Computed values

bare α-quartz SiO2(0001), closed by siloxane bridges, reaction SiH2(NEt2)2 → SiH2(NEt2)* + NEt2* (dissociative adsorption), 1.44 nm² cell by RPBE//r²SCAN+rVV10 (remark: not checked against measurements) => reactant Ead (negative for exothermic adsorption) 0.37 eV